- Al2CuNb (P4/mmm), Pd_Cu defect, 1-in-8 replacement: vdW-DF3-opt1 electronic density of states near the Fermi level (within about 0.4 eV) 0.317 states/eV per atom
- FeAl (Pm-3m): DFT (r2SCAN) a-axis lattice constant 2.850 Å; vs experimental value: a = 2.909 Å (CsCl type)
- (1 0 0) AlB2Cr2 MAB phase surface, film thickness 5.8 Å: r²SCAN+rVV10 net spin moment 0.40 Bohr magnetons per atom
- La6LuO2Y (Pmma): hybrid DFT (HSE06) (remark: doubtful: it includes the strain energy of another functional's geometry) ΔEf -1.16 eV/atom
- La3FeC3 (Cmcm), (001) surface, 8.2 Å film: DFT-PBEsol electronic density of states near the Fermi level (within about 0.2 eV) 0.696 states/eV per atom, spin polarization near EF 14.12 %, highest spin moment of any atom 0.832 μB
- C3N4Ti7 (R-3m), B_N defect (site 2 of 2), 25% B-doped: TM electronic density of states near the Fermi level (within about 0.4 eV) 0.343 states/eV per atom
- Au2MgSn (P4/mmm), Li_Au defect, 1-in-16 replacement: DFT (LDA) (remark: doubtful: it includes the strain energy of another functional's geometry) substitutional energy -0.37 eV
- Al8CuRu3 (Immm): BEEF-vdW electronic density of states near the Fermi level (within about 0.4 eV) 0.256 states/eV per atom
- AsGa2In2Sb3 (Amm2), Sn_Ga defect (next to 4 Sb), 12.5% Sn-doped: DFT (r2SCAN) a-axis lattice constant 4.439 Å, b 8.883 Å, unit-cell edge length c 12.57 Å, mean dopant–neighbour distance over the 4 closest atoms 2.821 Å, change in cell volume per atom 2.088 %
- CaCoGa4 (Pmma): DFT (r2SCAN) ΔEf -0.39 eV/atom
- BiSb3Y4 (Pm-3m), Se_Bi defect, 1-in-4 replacement: DFT (r2SCAN) a-axis lattice constant 6.204 Å, mean dopant–neighbour distance over the 6 closest atoms 3.051 Å, change in cell volume per atom -1.660 %
- Ni6P4Sc (P-6m2), neutral V_Ni defect (11-fold site), 33-atom host supercell: DFT (r2SCAN) mean outward relaxation of the nearest neighbours around the defect -0.018 Å, maximum change in position of a host atom 0.114 Å
- ilmenite-type LiNbO3, Ru_Nb defect, 1-in-8 replacement: DFT (LDA) net spin magnetization integrated over the cell 3 μB, highest spin moment of any atom 1.772 μB
- Cu3SbSe4 (P-43m), neutral V_Sb defect, 32-atom host supercell: DFT (r2SCAN) mean outward relaxation of the nearest neighbours around the defect -0.064 Å, maximum change in position of a host atom 0.091 Å
- FLuO3Se (P21/m): HISS computed widest gap in the density of states around EF 6.284 eV, computed E_gap (HOMO-LUMO) 6.284 eV
- S6SnTiZr (R3), 2D form, thickness 1 layer: PET-OMat-S (machine-learned potential) (remark: doubtful: it includes the strain energy of another functional's geometry) ΔEf -1.01 eV/atom
- L12 Cu3Pd (Pm-3m), Fe_Cu defect, 1-in-24 replacement: DFT-PBEsol substitutional energy 0.43 eV
- (1 1 0) Al5Ni2Pt2Ru surface (P4mm), film thickness 8.5 Å: r²SCAN+rVV10 electronic density of states near the Fermi level (within about 0.2 eV) 0.429 states/eV per atom
- (0 1 0) FeIr3Zn2 surface (Cmmm), film thickness 6.3 Å: hybrid DFT (HSE06) electronic density of states near the Fermi level (within about 0.2 eV) 0.345 states/eV per atom, spin polarization near EF 6.87 %, highest spin moment of any atom 3.689 μB
- Si8TiV2Zr (P1), neutral Vac_V defect (10-fold site), 36-atom supercell, referenced to the pure elements: PET-OMat-S (machine-learned potential) formation energy E_f 1.85 eV
- BaNPd (P42/mmc), Cl_N defect, 1-in-8 replacement: DFT (r2SCAN) electronic density of states near the Fermi level (within about 0.4 eV) 0.446 states/eV per atom
- As2Se3, 2D form: DFT-PBEsol electron affinity χ 4.44 eV
- huanzalaite (MgO4W), Co_W defect, 12.5% Co-doped: DFT (r2SCAN) net spin magnetization integrated over the cell 3 μB, highest spin moment of any atom 1.413 μB
- B2Ir3 (Fdd2): DFT (r2SCAN) ΔEf -0.21 eV/atom